Calculated properties

| Crystal | Space group | Method | Result |
|---|---|---|---|
| Cs₃VO(CO₃)(O₂)₂ | No. 8 | r²SCAN | electron effective mass m* 9.70 m0 |
| Fr₂VOF₄·H₂O | No. 15 | HSE06 | calculated minimum vertical gap between the valence and conduction bands 4.15 eV; calculated electronic band gap Eg with SOC included 4.15 eV |
| calcium iridium germanide (Ca₂Ir₂Ge) | No. 15 | r²SCAN | mean atoms-in-molecules (AIM) charge on Ca 1.37 e; mean atoms-in-molecules (AIM) charge on Ir -1.37 e; mean atoms-in-molecules (AIM) charge on Ge -0.01 e |
| Cs3RbMg2Pb2 | Pm | r2SCAN shifted to the HSE06 gap+SOC | calculated excess of the optical onset over the energy gap 0.38 eV; E_onset (direct absorption, α = 10/μm) 1.17 eV; linear absorption coefficient (direct transitions, 589 nm) 53 per μm; photovoltaic efficiency limit of a 0.5 μm film from direct optical transitions 1.1 % |
| LaScIn2 | Fm-3m | r²SCAN | plasma energy 3.68 eV; Fermi velocity vF (rms) 5.07 ×10⁵ m/s; product of resistivity and mean free path 21.4 ×10⁻¹⁶ Ω m² |
| HfZrGeC | No. 187 | r²SCAN | real part of the dielectric function at 633 nm 3.6; Im(ε) at 633 nm 21 |
| intermetallic La₃Pd₆Sn₅ | No. 59 | r²SCAN | DOS(EF) (with SOC) 0.48 per eV per atom |
| cesium indium molybdenum fluoride (CsIn₂MoF₈) | No. 2 | r2SCAN+U | ⟨V_Bader⟩(Cs) 37.4 Å³; ⟨V_Bader⟩(In) 18.4 Å³; ⟨V_Bader⟩(Mo) 12.8 Å³; ⟨V_Bader⟩(F) 16.4 Å³ |
| CeS₂Br₂ | No. 12 | r2SCAN+rVV10 | rate of change of the band gap with pressure 12.3 meV/GPa; calculated hydrostatic deformation potential of the gap (dE_g/dlnV) -0.17 eV; calculated slope of the minimum direct gap vs. ln(V/V0) -0.19 eV; bulk modulus of elasticity 13.7 GPa |
| intermetallic Mg₈Pd₂Au | No. 71 | r²SCAN | ρλ along the worst axis 19.0 ×10⁻¹⁶ Ω m² |
| Y₂CI₂ | No. 164 | r2SCAN+rVV10 | rate of change of the band gap with pressure -56.1 meV/GPa; calculated hydrostatic deformation potential of the gap (dE_g/dlnV) 1.86 eV; calculated slope of the minimum direct gap vs. ln(V/V0) 0.84 eV; bulk modulus of elasticity 33.2 GPa |
| neodymium terbium chloride (NdTbCl₃) | No. 12 | r2SCAN+rVV10 | electron effective mass m* 1.80 m0 |
| yttrium plutonium bromide (YPuBr₅) | No. 11 | r2SCAN+rVV10 | Y 4d projected DOS at the Fermi level (states/eV per Y atom) 0.15; Pu 6d projected DOS at the Fermi level (states/eV per Pu atom) 0.077; Pu 5f projected DOS at the Fermi level (states/eV per Pu atom) 0.59; Br 4p projected DOS at the Fermi level (states/eV per Br atom) 0.011 |
| Eu(BH4)2 | Pbcn | r²SCAN | magnetization 0.78 T |
| Hf₂TiNiPd₃As₄ | No. 6 | r²SCAN | per-atom electron population of the occupied Hf(5d) states 3.0; EF-referenced center of mass of the occupied Hf 5d partial DOS -3.27 eV; per-atom electron population of the occupied Ti(3d) states 2.9; EF-referenced center of mass of the occupied Ti 3d partial DOS -2.25 eV; per-atom electron population of the occupied Ni(3d) states 8.9; EF-referenced center of mass of the occupied Ni 3d partial DOS -2.11 eV |
| strontium silver titanium fluoride (SrAg₂TiF₈) | No. 10 | r²SCAN | incompressibility 43 GPa |